DFT results

According to DD-RSH-CAM with spin-orbit coupling, ordered Ba0.5Sr0.5YAlTiO6 (Cm) has a computed bandgap of 4.87 eV.
At the r2SCAN+rVV10 with the gap of HSE06, with independent particles level, AlInLiGeSb (R3m) shows a thin-film extinction coefficient (k) at λ = 365 nm of 2.37 and a n_film(365 nm) of 4.31.